Cu2Ge3O8 [C2/m], (100) surface, 14.4 Å film | DFT (PBEsol) (remark: not the ground state) | E_vac − EF 6.09 eV
rhombohedral zirconium titanium germanide (ZrTi6Ge4) [R-3m], (0001) surface plane, 21.1 Å film | hybrid DFT (HSE06) | density of states within about 0.2 eV of the Fermi energy 0.708 states/eV per atom
CaLa2CoBi [P2/m], Sr substituting for La, 1 in 12 | DFT (r2SCAN) | a-axis lattice constant 5.096 Å | cell length b 5.174 Å | lattice parameter c 5.577 Å | mean dopant–neighbour distance over the 2 closest atoms 2.900 Å | ΔV_atom/V_atom 0.839 %
hexagonal magnesium copper phosphide (MgCuP) [P6_3mc] | SCAN+rVV10 | electron effective mass 0.34 m₀
monoclinic intermetallic Ca6AuZn5 [C2/m], substitutional Mg on the Zn site (next to 8 Ca), 1 in 15 | DFT (r2SCAN) | substitution energy 0.42 eV
orthorhombic Ba3SiS3O2 [Cmm2] | SevenNet-0+D3(BJ) (machine-learned potential) | bulk modulus K 49 GPa
hexagonal intermetallic AuCu6Sn5 [P-6m2], neutral vacancy on the Cu sublattice (site 3 of 3), 36-atom cell | HSEsol | density of states within about 0.4 eV of the Fermi energy 0.299 states/eV per atom
scheelite-type ScVO4 [I41/a] | DFT (r2SCAN) (remark: doubtful) | electron effective mass 3.55 m₀
cubic intermetallic Ca3Ni4Sn4 [I-43m], neutral vacancy on the Ni sublattice, 33-atom cell, from the pure elements | hybrid DFT (HSE06) (remark: doubtful: it includes the strain energy of another functional's geometry) | formation energy 1.07 eV
orthorhombic intermetallic SrIrIn4 [Pmma] | DFT (r2SCAN) | a-axis lattice constant 8.708 Å | cell length b 4.352 Å | lattice parameter c 7.691 Å
Ag2CuAlSe4 [I-4], Co substituting for Cu, 1 in 4 | DFT (r2SCAN) | density of states within about 0.4 eV of the Fermi energy 0.587 states/eV per atom | spin polarization near the Fermi level 5.07 % | highest spin moment of any atom 2.313 μB
tetragonal Si4C [I4_1/amd], (110) surface plane, 9.9 Å film | hybrid DFT (HSE06) (remark: doubtful: it includes the strain energy of another functional's geometry) | surface energy per unit area 1.30 J/m²
Sc4Au3Ge [R-3m], (10-10) surface, 5.5 Å film | DFT-LDA | density of states within about 0.2 eV of the Fermi energy 0.797 states/eV per atom
intermetallic V4Rh5, (100) slab, about 8 Å thick ({110} on the underlying cubic axes), with Ru for the outermost Rh | DFT (PBEsol) | E_vac − EF 4.06 eV
monoclinic Hf3TiS3Se5 [Pm] | rVV10 (remark: without LO-TO splitting) | top zone-centre optical mode 299 cm-1
cubic intermetallic MnNiSn [F-43m], (110) surface plane, 8.2 Å film | DFT (r2SCAN) (remark: doubtful) | spin polarization near the Fermi level 22.07 %